Calculated properties

polar-face SiO₂/4H-SiC structure with one Si atom near the interface replaced by B, distance from interface 1 3.7 Å, within 4H-SiC, (0001) Si-face in contact with SiO₂ / r²SCAN (remark: one site in one model; shallow levels aren't counted) / equilibrium charge state for EF = E_VBM of 4H-SiC: 0.00 e / q at EF = E_CBM (4H-SiC): -1 e